When a Ga atom (bonded to 4 O; 2.75 Å from the defect) at an O vacancy holding one H (charge +1; as H on metal; the missing O was bonded to 1 In, 1 Ga and 1 Zn; nearest metals Ga at 2.1 Å, Zn at 2.1 Å, In at 2.7 Å, Ga at 2.7 Å and Zn at 3.1 Å) in amorphous In-Ga-Zn oxide (In:Ga:Zn = 1:4:1) is calculated with LAK on r²SCAN geometries (remark: such values missed their lab check; a learned potential made the glass; the sign means little, as η is near 1), the quadrupole coupling C_Q of ⁷¹Ga is 10.2 MHz.
We ran LAK on r²SCAN geometries on a Ga atom (bonded to 4 O; 2.27 Å from the defect) at an O vacancy (charge +2; the missing O was bonded to 2 Ga and 1 Zn; nearest metals Ga at 1.7 Å, Ga at 2.3 Å, Zn at 2.5 Å, Ga at 3.4 Å and Zn at 3.7 Å) in amorphous In-Ga-Zn oxide (In:Ga:Zn = 2:3:1) (remark: such values missed their lab check; a learned potential made the glass; includes a lasting rearrangement of the glass) and found that its quadrupole coupling C_Q of ⁷¹Ga is -22.0 MHz.
When a Ga atom (bonded to 4 O at 1.77 to 1.91 Å) in amorphous indium gallium oxide with an atomic In:Ga ratio of 1:2 (defect-free, quenched sample 5) is calculated with LAK on r²SCAN geometries (remark: such values missed their lab check; a learned potential made the glass), the quadrupole coupling C_Q of ⁷¹Ga is 24.5 MHz.
When a Ga atom (bonded to 4 O; to 5 O without the defect; 2.13 Å from the defect) at an O vacancy with one H 2.4 Å away (charge -1; as H on metal; the missing O was bonded to 2 Ga and 1 Zn; the metals nearest to the vacant site are Ga at 1.5 Å, Zn at 1.7 Å, Ga at 2.1 Å, Ga at 2.6 Å and Ga at 2.9 Å) in amorphous gallium zinc oxide with an atomic Ga:Zn ratio of 5:1 is calculated with LAK on r²SCAN geometries (remark: such values missed their lab check; a learned potential made the glass; metals trap two of the electrons), the quadrupole coupling C_Q of ⁷¹Ga is -24.8 MHz.
We ran r2SCAN on a Ga atom (bonded to 5 O; 3.93 Å from the defect) at interstitial H (charge -1; as H on metal; nearest metals Ga at 1.7 Å, Ga at 1.9 Å, Ga at 2.8 Å, Ga at 3.2 Å and Ga at 3.3 Å) in Ga2O3 in the amorphous state (remark: such values missed their lab check; a learned potential made the glass; usually not the lowest form at this charge) and found that its quadrupole coupling C_Q of ⁷¹Ga is 7.9 MHz and its field-gradient asymmetry η is 0.35.
We ran r2SCAN on a Ga atom (bonded to 4 O; 3.50 Å from the defect) at interstitial H (charge +1; as a hydroxyl; nearest metals Zn at 2.4 Å, Ga at 2.4 Å, Ga at 2.6 Å, Zn at 2.6 Å and Ga at 2.8 Å) in amorphous gallium zinc oxide with an atomic Ga:Zn ratio of 2:1 (remark: such values missed their lab check; a learned potential made the glass; includes a lasting rearrangement of the glass) and found that its quadrupole coupling C_Q of ⁷¹Ga is 16.3 MHz and its field-gradient asymmetry η is 0.10.
We ran LAK on r²SCAN geometries on a Ga atom (bonded to 4 O; to 5 O without the defect; 3.70 Å from the defect) at an O vacancy (charge 0; the missing O was bonded to 1 In and 2 Ga; nearest metals Ga at 1.3 Å, Ga at 1.4 Å, In at 2.6 Å, Ga at 3.3 Å and In at 3.7 Å) in amorphous indium gallium oxide with an atomic In:Ga ratio of 1:5 (remark: such values missed their lab check; a learned potential made the glass; the sign means little, as η is near 1) and found that its quadrupole coupling C_Q of ⁷¹Ga is -16.3 MHz.